According to r²SCAN+rVV10, Ca1 O2 Y2 [I4/mmm] has a calculated Eg of 0.00 eV. According to HSE06, B1 Mg1 Na1 O3 [C2/c] has a calculated Eg of 5.66 eV. According to DD-r²SCANH with spin-orbit coupling, As1 Cs1 Te2 [P21/c] has a calculated Eg of 1.11 eV. According to HSE06, As2 Hg1 [P63/mmc] has a calculated Eg of 0.00 eV.